1. Al0.25Ga0.75N with Si3N4 films on its polar faces, Si atom (bonded to 4 N at 1.68 to 1.88 Å; 2.4 Å from the defect's centre; 4.4 Å into the amorphous Si3N4 from the interface at the N face (000-1) of Al0.25Ga0.75N) at an N vacancy (charge +3; 5.3 Å into the amorphous Si3N4 from the interface at the N face (000-1) of Al0.25Ga0.75N) in a stack: r2SCAN ΔSCF on HSE06 geometries (remark: atoms' shifts narrowly missed their lab check; one small model of the interface; includes a wider rearrangement of the stack; atoms move off their sites; the frozen core made Si's shifts 12% too large in test molecules) Si 2p BE shift (reference: mean peak position inside the amorphous Si3N4, defect absent) 0.86 eV
2. diamond cubic Si (space group Fd-3m), O on Si's site, net spin 1 μB at charge +1 and 0 μB at charge 0: r²SCAN (remark: it has rearranged away from the named sites; a lower electronic state was found; one charge would lose its carrier to a band; from an extrapolated curve; such barriers missed their lab check, and real ones can be far lower) Marcus activation energy for hole capture by the defect in charge state 0 0.13 eV